Simulation summary

Al-terminated D022 Al3Ta(001) with a flat, clean surface, primitive surface cell
functional: r²SCAN
remark: not checked against measurements
probability of electron reflection into another band: 0.03

silicon-terminated C11b WSi2(001) with an atomically flat, uncontaminated surface, cut with its top layer 1.29 Å above the next (W) layer, primitive surface cell
functional: r²SCAN
remark: not checked against measurements
probability of electron reflection into another band: 0.00